Relaxed structures from a DFT study of Sb on La's site in La2O3 (P-3m1)

They can include metastable forms and reference structures, such as a clean host or a free molecule. Learned potentials proposed many of the starting structures, and made any amorphous part.

A periodic cell (La47O72Sb, charge -2), relaxed in HSE06:
120
Lattice="0 13.6321 0 11.8057 -6.816 0 0 -6.816 -12.254" pbc="T T T"
O 9.832 -10.245 -12.251
O 8.188 -7.051 -12.162
O 9.77 -3.403 -12.247
O 0.016 -0.017 -12.177
O 7.894 0.102 -12.233
O 5.928 3.309 -12.232
O 1.563 -3.169 -12.094
O 6.115 -2.972 -12.106
La 5.972 -7.899 -10.84
La 3.985 -4.477 -10.828
La 7.845 -4.456 -10.8
La 1.984 5.647 -10.769
La 11.802 -11.301 -10.723
La 9.812 -7.914 -10.682
La 11.801 -4.573 -10.741
La 1.866 -1.168 -10.708
La 5.943 -1.103 -10.675
La 9.858 -1.121 -10.747
La 3.984 2.257 -10.716
La 7.869 2.277 -10.706
O 2.032 -5.676 -10.203
O 5.903 -5.623 -10.124
O 3.916 -2.263 -10.093
O 9.833 1.136 -10.055
O 1.98 1.152 -10.084
O 0.038 4.522 -10.141
O 3.981 4.541 -10.148
O 7.845 -9.098 -10.031
O 9.82 -5.616 -10.046
O 7.928 -2.214 -9.998
O 5.928 1.178 -10.02
O 11.724 -9.092 -9.934
O 5.905 -7.859 -8.416
O 9.95 -1.161 -8.359
O 1.984 5.682 -8.373
O 0.054 -4.567 -8.283
O 7.847 -4.505 -8.312
O 1.914 -1.165 -8.305
O 0.004 2.277 -8.293
O 9.807 -7.899 -8.179
O 3.932 -4.535 -8.244
O 5.885 -1.105 -8.183
O 3.967 2.252 -8.247
O 7.875 2.285 -8.193
La 5.925 -5.647 -7.685
La 1.967 1.103 -7.661
La 0.046 4.547 -7.668
La 3.997 4.567 -7.7
La 1.983 7.931 -7.681
La 11.767 -9.112 -7.589
La 9.803 -5.618 -7.643
La 3.893 -2.259 -7.63
La 7.928 -2.214 -7.615
La 9.861 1.097 -7.635
La 7.804 4.595 -7.632
La 5.945 1.153 -7.54
O 8.196 -0.145 -6.275
O 5.82 3.734 -6.265
O 7.783 -6.737 -6.158
O 9.854 -3.404 -6.151
O 0.091 6.757 -6.161
O 1.955 -3.422 -6.099
O 3.627 -0.074 -6.139
O 2.057 3.375 -6.104
O 9.888 3.375 -6.091
O 3.905 6.716 -6.082
O 5.874 -3.359 -6.045
O 0.049 0.029 -6.046
O 5.968 1.135 -4.958
La 3.911 2.214 -4.751
La 9.831 -7.94 -4.621
La 3.915 -4.557 -4.633
La 11.802 -4.562 -4.607
La 7.83 -4.529 -4.621
La 5.863 -1.179 -4.55
La 9.874 -1.168 -4.647
La 1.938 -1.112 -4.602
La 7.973 2.299 -4.637
La 2.017 5.627 -4.582
La 5.861 5.682 -4.627
La 0.019 9.065 -4.608
O 7.854 4.583 -4.06
O 9.814 -5.679 -3.987
O 3.892 -2.302 -3.953
O 7.865 -2.244 -3.978
O 9.881 1.091 -4.008
O 0.056 4.511 -3.987
O 11.758 4.516 -3.958
O 5.881 7.979 -3.975
O 1.99 1.206 -3.866
O 1.965 7.917 -3.948
O 3.963 4.349 -3.804
O 7.977 2.33 -2.333
O 11.758 -4.56 -2.184
O 7.873 -4.531 -2.212
O 1.872 -1.184 -2.177
O 9.864 -1.152 -2.233
O 11.773 2.234 -2.154
O 1.993 5.687 -2.156
O 5.909 5.727 -2.218
O 9.807 5.682 -2.192
O 3.912 9.044 -2.202
O 5.909 -1.274 -2.118
La 3.857 -2.346 -1.552
La 7.82 4.491 -1.556
La 9.79 -5.684 -1.517
La 7.921 -2.256 -1.505
Sb 5.155 0.819 -1.505
La 1.842 1.059 -1.488
La 9.737 1.097 -1.547
La 0.001 4.537 -1.505
La 11.734 4.501 -1.531
La 1.949 7.946 -1.505
La 5.916 7.983 -1.515
La 3.993 4.678 -1.407
O 3.744 2.389 -1.006
O 3.907 -0.249 -0.132
O 11.795 -6.829 -0.045
O 3.99 6.842 -0.037
O 1.972 10.191 -0.043

A periodic cell (La47O72Sb, charge -1, net moment 1 μB), relaxed in HSE06:
120
Lattice="0 13.6321 0 11.8057 -6.816 0 0 -6.816 -12.254" pbc="T T T"
O 7.87 0.034 -12.251
O 5.945 -10.18 -12.244
O 9.735 -10.215 -12.212
O 3.984 -6.848 -12.239
O 11.794 -6.839 -12.241
O 1.997 -3.425 -12.247
O 1.979 3.411 -12.227
La 5.859 -7.906 -10.787
La 0.019 -4.574 -10.763
La 7.862 -4.493 -10.76
La 7.889 2.228 -10.795
La 9.856 -7.948 -10.692
La 11.801 -4.551 -10.743
La 3.936 -4.533 -10.744
La 1.96 -1.157 -10.737
La 5.894 -1.125 -10.741
La 9.847 -1.141 -10.738
La 3.93 2.275 -10.748
La 1.963 5.65 -10.744
O 9.808 -5.652 -10.151
O 1.996 -5.709 -10.117
O 5.911 -5.645 -10.116
O 0.009 -2.316 -10.139
O 3.937 -2.267 -10.08
O 11.805 -2.288 -10.083
O 7.863 -2.227 -10.082
O 1.951 1.114 -10.114
O 5.9 1.142 -10.102
O 9.858 1.127 -10.115
O 3.935 4.542 -10.094
O 7.837 -9.096 -9.95
O 9.999 -7.864 -8.364
O 0.055 -4.579 -8.368
O 7.876 -4.475 -8.356
O 5.874 -7.849 -8.311
O 11.784 -4.56 -8.309
O 3.941 -4.535 -8.308
O 1.947 -1.162 -8.3
O 5.889 -1.108 -8.292
O 9.856 -1.134 -8.296
O 3.865 2.235 -8.343
O 7.942 2.213 -8.321
O 1.973 5.655 -8.309
Sb 7.395 4.276 -7.975
La 11.761 -9.131 -7.659
La 9.789 -5.704 -7.665
La 1.928 1.106 -7.652
La 5.861 1.171 -7.667
La 3.933 4.497 -7.661
La 2 7.928 -7.654
La 5.952 -5.614 -7.636
La 3.928 -2.27 -7.635
La 7.873 -2.226 -7.645
La 9.908 1.148 -7.633
La 0 4.525 -7.635
O 5.901 -3.381 -6.15
O 2.008 -3.447 -6.1
O 9.864 -3.356 -6.098
O 0.01 0.001 -6.076
O 3.91 0.007 -6.133
O 7.881 0.024 -6.114
O 1.953 3.398 -6.133
O 0.035 6.807 -6.127
O 3.918 6.81 -6.106
O 7.86 -6.457 -6.049
O 10.143 3.196 -6.047
O 5.649 3.279 -6.02
La 9.832 -7.951 -4.684
La 7.896 2.258 -4.653
La 5.904 5.689 -4.66
La 3.916 -4.543 -4.603
La 7.874 -4.546 -4.609
La 11.802 -4.546 -4.6
La 1.951 -1.128 -4.604
La 5.904 -1.128 -4.614
La 9.843 -1.147 -4.597
La 3.943 2.278 -4.602
La 1.977 5.684 -4.597
La 0.002 9.091 -4.593
O 3.93 -2.267 -3.954
O 7.876 4.537 -4.023
O 9.865 -5.693 -3.938
O 7.867 -2.231 -3.948
O 1.943 1.132 -3.919
O 5.931 1.128 -3.942
O 9.829 1.111 -3.909
O 0.012 4.543 -3.925
O 3.936 4.569 -3.928
O 11.799 4.572 -3.932
O 1.996 7.929 -3.905
O 5.868 7.95 -3.94
O 7.867 -4.554 -2.163
O 1.971 -1.133 -2.153
O 5.887 -1.133 -2.183
O 9.849 -1.145 -2.151
O 7.881 2.276 -2.179
O 5.925 5.681 -2.21
O 9.816 5.68 -2.213
O 11.798 -4.536 -2.121
O 3.946 2.266 -2.144
O 11.801 2.272 -2.115
O 1.965 5.675 -2.133
O 3.933 9.1 -2.141
La 7.875 4.54 -1.556
La 9.828 -5.698 -1.536
La 3.935 -2.265 -1.526
La 7.863 -2.269 -1.514
La 1.968 1.141 -1.514
La 5.918 1.13 -1.536
La 9.838 1.123 -1.51
La 0.003 4.556 -1.499
La 3.955 4.552 -1.519
La 11.785 4.562 -1.523
La 1.972 7.949 -1.498
La 5.898 7.942 -1.539
O 7.816 -0.065 -0.007
O 5.92 3.455 -0.01
O 9.81 3.464 -0.009
O 3.963 6.804 -0.017
O 11.796 6.779 -0.015

A periodic cell (La47O72Sb, charge +1, net moment 1 μB), relaxed in HSE06:
120
Lattice="0 13.6321 0 11.8057 -6.816 0 0 -6.816 -12.254" pbc="T T T"
O 4.218 -6.958 -12.193
O 1.967 -3.108 -12.203
O 11.523 -0.142 -12.193
La 0.005 -4.563 -10.793
La 3.93 -4.563 -10.793
La 1.967 5.679 -10.796
La 5.91 -7.942 -10.728
La 9.855 -7.949 -10.74
La 7.85 -4.544 -10.729
La 11.786 -4.525 -10.747
La 1.968 -1.154 -10.745
La 5.885 -1.133 -10.739
La 9.831 -1.126 -10.728
La 3.955 2.291 -10.747
La 7.89 2.273 -10.729
O 7.918 -9.103 -10.084
O 11.777 -9.115 -10.078
O 1.967 -5.692 -10.148
O 9.823 -5.674 -10.108
O 3.963 -2.299 -10.078
O 7.822 -2.287 -10.085
O 5.917 1.142 -10.108
O 1.967 1.183 -10.149
O 0.012 4.536 -10.076
O 3.923 4.536 -10.075
O 5.906 -5.651 -10.046
O 9.834 1.165 -10.046
O 5.922 -7.953 -8.255
O 9.852 -7.936 -8.297
O 0.022 -4.567 -8.31
O 3.913 -4.567 -8.31
O 7.868 -4.531 -8.274
O 11.795 -4.546 -8.323
O 1.967 -1.136 -8.302
O 5.889 -1.12 -8.296
O 9.819 -1.137 -8.255
O 3.946 2.27 -8.323
O 7.872 2.285 -8.274
O 1.967 5.68 -8.328
La 9.827 -5.671 -7.66
La -0.001 -2.302 -7.677
La 3.935 -2.302 -7.676
La 1.967 1.144 -7.707
La 5.914 1.145 -7.66
La 0.002 4.553 -7.673
La 3.933 4.552 -7.673
La 1.967 7.924 -7.668
La 5.89 -5.668 -7.638
La 7.84 -2.26 -7.643
La 9.851 1.148 -7.638
La 7.901 4.557 -7.643
O 7.934 -6.8 -6.099
O 9.906 -3.459 -6.096
O 5.85 -3.385 -6.134
O 1.968 -3.343 -6.105
O 7.807 0.016 -6.099
O 0.063 0.054 -6.091
O 3.872 0.053 -6.09
O 1.967 3.343 -6.125
O 5.835 3.356 -6.096
O 9.891 3.432 -6.134
O 0.03 6.781 -6.111
O 3.905 6.781 -6.111
La 11.781 -4.531 -4.715
La 1.968 -1.154 -4.723
La 3.96 2.285 -4.714
La 9.839 -7.949 -4.612
La 7.894 -4.571 -4.598
La 3.935 -4.518 -4.592
La 5.902 -1.133 -4.612
La 9.861 -1.148 -4.601
La 7.847 2.245 -4.598
La 1.967 5.696 -4.607
La 5.879 5.667 -4.601
La 0 9.115 -4.593
O 7.886 -2.289 -3.989
O 9.843 1.132 -3.969
O 7.855 4.527 -3.988
O 5.898 7.948 -3.969
O 1.968 7.981 -3.956
O 9.892 -5.657 -3.91
O 3.882 -2.237 -3.914
O 1.967 1.141 -3.872
O 5.849 1.159 -3.91
O 0.007 4.492 -3.916
O 3.927 4.492 -3.916
O 0.052 11.395 -3.914
O 7.876 -4.562 -2.176
O 5.943 -1.161 -2.225
O 9.848 -1.143 -2.177
O 7.865 2.254 -2.176
O 11.796 2.289 -2.158
O 1.967 5.732 -2.208
O 5.893 5.673 -2.176
O 9.798 5.655 -2.225
O 3.945 9.105 -2.157
O 1.968 -0.835 -2.079
O 0.25 2.13 -2.084
O 3.684 2.129 -2.084
Sb 1.967 1.145 -1.888
La 9.831 -5.736 -1.48
La 7.888 -2.292 -1.539
La 3.984 -2.242 -1.483
La 5.909 1.08 -1.48
La 9.835 1.13 -1.524
La 7.852 4.524 -1.539
La 0.042 4.575 -1.484
La 3.892 4.575 -1.484
La 11.756 4.574 -1.483
La 5.906 7.945 -1.524
La 1.967 7.985 -1.525
O 9.905 -3.466 -0.061
O 5.835 3.35 -0.061
O 1.967 10.342 -0.071
O 5.886 -3.379 -0.028
O 7.829 0.013 -0.03
O 11.786 -0.048 -0.034
O 9.855 3.437 -0.028
O 3.954 6.767 -0.033
O 7.911 6.829 -0.03

A periodic cell (La47O72Sb, charge +2), relaxed in HSE06:
120
Lattice="0 13.6321 0 11.8057 -6.816 0 0 -6.816 -12.254" pbc="T T T"
O 7.919 -6.862 -12.176
O 9.859 -3.445 -12.223
O 7.823 -0.045 -12.176
O 0.048 0.069 -12.223
O 3.887 0.069 -12.223
O 5.882 3.371 -12.223
La 9.899 -7.948 -10.777
La 5.842 -1.132 -10.777
La 6.05 -8.051 -10.72
La 7.855 -4.661 -10.749
La 0.034 -4.54 -10.686
La 3.9 -4.54 -10.687
La 11.743 -4.481 -10.731
La 9.691 -1.235 -10.72
La 1.967 -0.919 -10.687
La 7.887 2.156 -10.75
La 3.998 2.335 -10.731
La 1.967 5.773 -10.714
O 7.957 -9.196 -10.166
O 5.843 -5.767 -10.153
O 7.784 -2.379 -10.167
O 11.782 -2.184 -10.152
O 9.898 1.049 -10.152
O 3.959 4.632 -10.152
O 9.852 -5.692 -10.086
O 0.105 -2.25 -10.138
O 3.83 -2.249 -10.138
O 5.889 1.125 -10.086
O 1.968 1.304 -10.112
O 1.967 -5.614 -9.92
O 9.822 -7.997 -8.406
O 5.919 -1.181 -8.406
O 5.997 -8.002 -8.324
O 7.823 -4.613 -8.324
O 9.744 -1.186 -8.323
O 7.918 2.203 -8.324
O 1.967 5.751 -8.33
O 11.76 -11.341 -8.223
O 3.981 -4.525 -8.223
O 11.777 -4.499 -8.24
O 1.967 -0.986 -8.238
O 3.964 2.317 -8.24
La 11.797 -9.038 -7.65
La 3.944 -2.222 -7.651
La 0.018 4.622 -7.661
La 3.917 4.622 -7.661
La 5.892 -5.742 -7.645
La 9.814 -5.747 -7.641
La 7.813 -2.35 -7.646
La 5.927 1.069 -7.641
La 9.848 1.074 -7.645
La 1.968 1.269 -7.606
La 7.927 4.466 -7.646
La 1.967 8.003 -7.588
O 11.461 -6.97 -6.175
O 4.28 -0.153 -6.175
O 1.968 3.747 -6.23
O 7.917 -6.852 -6.066
O 5.945 -3.353 -6.059
O 1.967 -3.315 -6.124
O 11.745 -0.063 -6.136
O 7.823 -0.036 -6.066
O 9.796 3.463 -6.058
O 3.995 6.753 -6.136
O 9.764 -3.433 -6.042
O 5.976 3.383 -6.042
O 1.967 1.149 -5.085
La 11.782 -4.551 -4.726
La 1.967 -1.119 -4.715
La 3.958 2.266 -4.726
La 9.835 -7.944 -4.588
La 3.953 -4.518 -4.593
La 7.887 -4.533 -4.566
La 9.818 -1.154 -4.58
La 5.906 -1.127 -4.588
La 7.854 2.283 -4.566
La 11.787 2.298 -4.593
La 1.967 5.648 -4.614
La 5.923 5.662 -4.58
O 1.967 7.951 -3.988
O 9.888 -5.634 -3.861
O 11.79 -2.338 -3.91
O 3.873 -2.247 -3.892
O 9.841 1.136 -3.927
O 5.852 1.182 -3.861
O 3.95 4.478 -3.91
O 5.899 7.952 -3.928
O 0.062 11.385 -3.892
O 7.864 -2.272 -3.847
O 7.876 4.544 -3.847
O 1.967 -0.591 -2.303
O 0.46 2.018 -2.323
O 3.475 2.019 -2.323
O 0.01 9.127 -2.172
O 3.925 9.127 -2.172
O 7.908 -4.571 -2.092
O 9.881 -1.159 -2.115
O 7.833 2.244 -2.091
O 1.967 5.644 -2.105
O 5.86 5.657 -2.115
O 5.862 -1.111 -2.011
O 9.878 5.705 -2.011
La 0.018 4.46 -1.555
La 3.916 4.461 -1.556
La 9.932 -5.643 -1.529
La 7.874 -2.276 -1.484
La 3.865 -2.237 -1.54
La 9.854 1.141 -1.508
La 5.808 1.174 -1.529
La 7.867 4.54 -1.484
La 1.967 7.951 -1.531
La 5.886 7.957 -1.508
La 0.07 11.395 -1.54
Sb 1.967 1.156 -1.299
O 0.486 0.316 -0.152
O 3.448 0.316 -0.152
O 1.967 2.876 -0.177
O 1.967 10.465 -0.183
O 10.079 -3.52 -0.145
O 5.661 3.297 -0.146

A periodic cell (La47O72Sb, charge +1, net moment 1 μB), relaxed in HSE06:
120
Lattice="0 13.6321 0 11.8057 -6.816 0 0 -6.816 -12.254" pbc="T T T"
O 7.838 -6.819 -12.232
O 2.027 -3.158 -12.188
O 11.68 -0.153 -12.166
O 7.928 0.015 -12.232
La 9.87 -7.962 -10.764
La 5.907 -1.128 -10.767
La 11.804 -11.346 -10.712
La 5.971 -7.995 -10.733
La 7.854 -4.618 -10.748
La 3.894 -4.471 -10.719
La 11.779 -4.535 -10.711
La 9.84 -1.162 -10.73
La 1.972 -1.095 -10.715
La 7.902 2.197 -10.743
La 3.955 2.326 -10.734
La 1.898 5.736 -10.739
O 7.892 -9.152 -10.177
O 7.845 -2.349 -10.185
O 5.845 -5.706 -10.14
O 9.843 -5.696 -10.109
O 1.955 -5.615 -10.052
O 0.01 -2.262 -10.051
O 5.892 1.145 -10.136
O 9.857 1.125 -10.053
O 1.979 1.222 -10.137
O 3.921 4.608 -10.136
O 3.952 -2.22 -10.044
O 0.007 4.511 -10.035
O 9.778 -7.989 -8.385
O 5.988 -1.146 -8.396
O 5.957 -7.963 -8.333
O 7.839 -4.585 -8.333
O 3.95 -4.523 -8.27
O 9.803 -1.159 -8.282
O 7.891 2.248 -8.318
O 3.943 2.302 -8.276
O 1.949 5.765 -8.347
O 11.785 -11.36 -8.246
O 1.97 -1.063 -8.2
O 0 2.247 -8.225
La 5.884 -5.699 -7.655
La 7.864 -2.322 -7.667
La 5.922 1.097 -7.657
La 7.878 4.497 -7.651
La 3.9 4.614 -7.676
La 11.765 -9.058 -7.641
La 9.815 -5.744 -7.637
La 3.998 -2.22 -7.64
La 9.838 1.108 -7.622
La 1.985 1.194 -7.611
La 0.029 4.571 -7.63
La 1.97 7.999 -7.634
O 11.483 -6.976 -6.176
O 4.276 -0.124 -6.214
O 2.004 3.718 -6.236
O 7.907 -6.819 -6.078
O 9.819 -3.464 -6.061
O 1.971 -3.361 -6.089
O 5.927 -3.356 -6.116
O 11.784 -0.055 -6.083
O 7.83 0.009 -6.07
O 5.914 3.388 -6.092
O 9.798 3.432 -6.09
O 3.978 6.791 -6.147
O 1.979 1.128 -5.005
La 11.791 -4.571 -4.692
La 1.952 -1.167 -4.737
La 3.963 2.301 -4.74
La 9.828 -7.957 -4.599
La 3.944 -4.517 -4.607
La 7.906 -4.546 -4.565
La 9.854 -1.161 -4.567
La 5.914 -1.111 -4.603
La 7.864 2.267 -4.583
La 1.963 5.67 -4.626
La 5.904 5.677 -4.582
La 0.002 9.096 -4.59
O 1.983 7.973 -3.983
O 9.904 -5.642 -3.853
O 7.878 -2.276 -3.895
O 3.882 -2.241 -3.911
O 9.841 1.123 -3.929
O 5.852 1.197 -3.873
O 0 4.445 -3.9
O 3.951 4.495 -3.913
O 7.842 4.525 -3.908
O 5.908 7.966 -3.938
O 0.055 11.373 -3.906
O 1.961 -0.655 -2.285
O 3.512 2.048 -2.285
O 0.474 1.994 -2.187
O 1.955 5.708 -2.213
O 9.816 5.665 -2.156
O 0.012 9.085 -2.173
O 3.931 9.115 -2.179
O 7.902 -4.555 -2.106
O 9.871 -1.164 -2.122
O 5.889 -1.111 -2.105
O 7.86 2.255 -2.115
O 5.899 5.689 -2.133
La 9.902 -5.72 -1.478
La 3.916 -2.264 -1.528
La 7.867 -2.27 -1.509
La 9.864 1.13 -1.51
La 5.869 1.161 -1.519
La 0.073 4.505 -1.495
La 7.867 4.544 -1.513
La 3.887 4.557 -1.503
La 11.794 4.56 -1.496
La 1.974 7.948 -1.534
La 5.895 7.966 -1.517
Sb 2.087 1.067 -1.368
O 3.676 0.161 -0.159
O 10.048 -3.523 -0.074
O 5.697 3.321 -0.125
O 3.906 6.79 -0.057
O 1.967 10.434 -0.144
O 5.815 -3.371 -0.039
O 9.938 3.403 -0.032
O 0.025 6.773 -0.008

A periodic cell (La47O72Sb, charge +2), relaxed in HSE06:
120
Lattice="0 13.6321 0 11.8057 -6.816 0 0 -6.816 -12.254" pbc="T T T"
O 4.289 -6.919 -12.157
O 1.968 -3.093 -12.195
O 11.454 -0.103 -12.157
La 11.794 -11.396 -10.809
La 9.843 -7.948 -10.756
La 3.948 -4.58 -10.809
La 11.788 -4.526 -10.754
La 5.899 -1.132 -10.756
La 3.954 2.29 -10.754
La 1.968 5.676 -10.834
La 5.918 -7.931 -10.716
La 7.852 -4.534 -10.722
La 1.968 -1.172 -10.739
La 9.825 -1.115 -10.716
La 7.891 2.282 -10.722
O 1.968 -5.696 -10.207
O 1.968 1.171 -10.154
O 7.918 -9.103 -10.084
O 11.765 -9.117 -10.095
O 9.823 -5.671 -10.123
O 3.977 -2.301 -10.095
O 7.824 -2.287 -10.084
O 5.92 1.145 -10.123
O 0.014 4.536 -10.097
O 3.923 4.536 -10.097
O 5.93 -5.642 -10.022
O 9.813 1.174 -10.022
O 1.968 5.685 -8.363
O 9.842 -7.938 -8.327
O 0.025 -4.586 -8.321
O 3.912 -4.586 -8.321
O 7.87 -4.518 -8.256
O 11.798 -4.542 -8.328
O 1.968 -1.152 -8.267
O 5.901 -1.122 -8.327
O 3.945 2.274 -8.328
O 7.873 2.298 -8.256
O 5.926 -7.949 -8.237
O 9.817 -1.133 -8.237
La 11.772 -9.136 -7.716
La 9.823 -5.683 -7.68
La 3.97 -2.32 -7.716
La 1.968 1.148 -7.745
La 5.92 1.133 -7.68
La 0.012 4.568 -7.698
La 3.925 4.568 -7.698
La 1.968 7.912 -7.683
La 5.895 -5.664 -7.629
La 7.836 -2.251 -7.638
La 9.848 1.152 -7.629
La 7.906 4.566 -7.638
O 7.978 -6.791 -6.096
O 9.94 -3.474 -6.081
O 1.968 -3.361 -6.095
O 5.807 -3.356 -6.138
O 0.029 0.049 -6.114
O 3.908 0.049 -6.114
O 7.764 0.025 -6.096
O 1.968 3.338 -6.135
O 5.803 3.343 -6.081
O 9.935 3.46 -6.138
O 0.055 6.747 -6.103
O 3.882 6.746 -6.103
La 1.968 -1.219 -4.914
La 11.749 -4.516 -4.813
La 3.993 2.3 -4.813
La 9.857 -7.941 -4.61
La 7.906 -4.582 -4.593
La 3.929 -4.507 -4.584
La 9.875 -1.159 -4.595
La 5.885 -1.125 -4.61
La 7.837 2.234 -4.593
La 1.968 5.691 -4.602
La 5.867 5.657 -4.595
La 0.007 9.125 -4.584
O 7.888 -2.293 -4.008
O 9.847 1.129 -3.991
O 7.854 4.523 -4.008
O 5.896 7.945 -3.991
O 1.968 7.983 -3.952
O 9.934 -5.636 -3.88
O 0.121 -2.196 -3.879
O 3.816 -2.196 -3.879
O 1.969 1.069 -3.927
O 5.808 1.18 -3.88
O 0.013 4.442 -3.884
O 3.924 4.442 -3.884
O 7.866 -4.568 -2.191
O 5.946 -1.171 -2.232
O 9.851 -1.141 -2.184
O 7.877 2.248 -2.191
O 11.789 2.296 -2.167
O 9.796 5.645 -2.232
O 1.968 5.738 -2.208
O 5.892 5.675 -2.184
O 3.954 9.112 -2.167
Sb 1.968 1.145 -2.026
O 0.35 2.079 -1.886
O 3.587 2.079 -1.886
O 1.968 -0.691 -1.667
La 7.894 -2.302 -1.552
La 7.848 4.514 -1.552
La 9.801 -5.753 -1.453
La 4.021 -2.258 -1.456
La 5.942 1.063 -1.453
La 9.838 1.129 -1.533
La 0.049 4.606 -1.46
La 3.888 4.606 -1.46
La 11.722 4.558 -1.456
La 5.904 7.945 -1.533
La 1.968 7.996 -1.525
O 9.889 -3.476 -0.078
O 5.867 -3.372 -0.056
O 11.789 -0.059 -0.057
O 5.854 3.34 -0.078
O 9.875 3.444 -0.056
O 3.954 6.757 -0.057
O 1.968 10.312 -0.082
O 7.823 0.017 -0.046
O 7.92 6.833 -0.046

A periodic cell (La47O72Sb), relaxed in HSE06:
120
Lattice="0 13.6321 0 11.8057 -6.816 0 0 -6.816 -12.254" pbc="T T T"
O 4.253 -6.988 -12.219
O 1.968 -3.058 -12.226
O 11.489 -0.171 -12.219
La 0 -4.556 -10.794
La 3.936 -4.556 -10.794
La 1.968 5.671 -10.789
La 5.917 -7.952 -10.736
La 9.856 -7.95 -10.735
La 7.858 -4.546 -10.734
La 11.791 -4.529 -10.748
La 1.968 -1.14 -10.749
La 5.886 -1.134 -10.735
La 9.826 -1.136 -10.736
La 3.952 2.287 -10.748
La 7.885 2.27 -10.734
O 7.924 -9.106 -10.068
O 11.784 -9.115 -10.073
O 1.968 -5.692 -10.145
O 5.902 -5.656 -10.057
O 9.829 -5.678 -10.089
O 3.958 -2.299 -10.073
O 7.818 -2.29 -10.068
O 5.914 1.138 -10.09
O 1.968 1.187 -10.13
O 9.841 1.16 -10.056
O 0.016 4.539 -10.071
O 3.92 4.539 -10.071
O 5.918 -7.958 -8.261
O 9.86 -7.937 -8.272
O 0.02 -4.561 -8.325
O 3.917 -4.561 -8.325
O 7.872 -4.541 -8.278
O 11.794 -4.542 -8.321
O 1.968 -1.136 -8.302
O 5.882 -1.121 -8.272
O 9.825 -1.142 -8.261
O 3.949 2.274 -8.321
O 7.871 2.275 -8.278
O 1.968 5.675 -8.314
La 0.013 -2.302 -7.667
La 3.923 -2.302 -7.667
La 1.968 1.146 -7.68
La -0.001 4.544 -7.664
La 3.938 4.544 -7.664
La 1.968 7.934 -7.672
La 5.89 -5.673 -7.646
La 9.836 -5.665 -7.65
La 7.847 -2.268 -7.642
La 9.853 1.143 -7.646
La 5.907 1.151 -7.649
La 7.896 4.548 -7.642
O 7.902 -6.81 -6.103
O 1.969 -3.378 -6.134
O 5.867 -3.411 -6.139
O 9.881 -3.447 -6.112
O 7.84 0.006 -6.103
O 0.087 0.068 -6.08
O 3.851 0.068 -6.081
O 1.969 3.327 -6.119
O 5.861 3.369 -6.111
O 9.876 3.405 -6.139
O 0.022 6.812 -6.124
O 3.914 6.812 -6.124
La 11.797 -4.54 -4.652
La 1.969 -1.129 -4.659
La 3.945 2.276 -4.652
La 9.831 -7.956 -4.622
La 7.886 -4.572 -4.606
La 3.94 -4.527 -4.602
La 5.912 -1.14 -4.622
La 9.853 -1.145 -4.61
La 7.857 2.244 -4.606
La 11.803 2.29 -4.602
La 1.969 5.706 -4.619
La 5.889 5.671 -4.61
O 3.913 -2.251 -3.952
O 7.888 -2.293 -3.99
O 9.844 1.13 -3.962
O 0.012 4.525 -3.953
O 3.925 4.525 -3.953
O 7.855 4.523 -3.99
O 5.899 7.946 -3.962
O 1.969 7.984 -3.959
O 0.025 11.381 -3.952
O 9.867 -5.678 -3.944
O 5.875 1.138 -3.943
O 1.968 1.146 -3.795
O 7.88 -4.563 -2.176
O 5.946 -1.164 -2.238
O 9.85 -1.147 -2.181
O 1.969 -0.955 -2.153
O 7.862 2.253 -2.176
O 11.799 2.292 -2.159
O 1.968 5.736 -2.225
O 5.893 5.669 -2.181
O 9.797 5.652 -2.238
O 3.944 9.108 -2.159
O 0.147 2.189 -2.146
O 3.789 2.189 -2.145
Sb 1.968 1.143 -1.763
La 9.857 -5.727 -1.505
La 7.89 -2.292 -1.537
La 3.961 -2.226 -1.51
La 5.886 1.089 -1.505
La 9.837 1.127 -1.521
La 7.853 4.524 -1.537
La 0.047 4.55 -1.51
La 3.89 4.55 -1.509
La 11.782 4.59 -1.51
La 5.906 7.942 -1.521
La 1.969 7.983 -1.527
O 9.891 -3.452 -0.031
O 5.921 -3.398 -0.003
O 7.865 -0.009 -0.012
O 11.788 -0.015 -0.015
O 5.852 3.364 -0.032
O 9.821 3.418 -0.003
O 3.955 6.801 -0.016
O 7.878 6.807 -0.012
O 1.968 10.323 -0.042
